Simulation summary

## Ag$_{3}$Cu$_{4}$ [R$\bar{3}$m, rhombohedral], (11$\bar{2}$0) surface, 5.5 Å film
r2SCAN+SOC results
remark: doubtful: it includes the strain energy of another functional's geometry
γ$_{surf}$: 1.24 J/m2

## Hf$_{4}$AuGaN$_{2}$ [P$\bar{6}$m2, hexagonal], (11$\bar{2}$0) surface, 8.0 Å film
r2SCAN+SOC results
remark: doubtful: it includes the strain energy of another functional's geometry
γ$_{surf}$: 2.03 J/m2